First-principles data

Crystal & Space group & Method & Remark & Result \\
\hline
Ru4Zn2Si3(110) surface & I4/mmm, #139 & r²SCAN & on (110), next to Ru & activation barrier Ea for H2(ads) dissociation calculated with the r2SCAN functional 0.04 eV; r2SCAN dissociative adsorption energy of H2 (adjacent fragments) -0.84 eV \\
GdAg8Cd3InSn3Te12S4 & Pm, #6 & r²SCAN+rVV10 & - & mean atomic volume 31.1 Å³ per atom \\
NaScMgB3 & P-3m1, #164 & r²SCAN+rVV10 & - & magnetization M 0.00 Bohr magnetons per atom \\
Ruddlesden-Popper Ba3Zr2S7 & P42/mnm, #136 & r²SCAN+rVV10 & - & crystal elongation from the Wulff construction 1; ECS flatness 1.41; surface area fraction of the dominant form on the equilibrium crystal shape 40 %; Wulff-averaged surface energy 0.61 J/m^2; formation energy of a 5 nm nanoparticle -2.073 eV per atom; sphericity of the equilibrium crystal shape 0.87 \\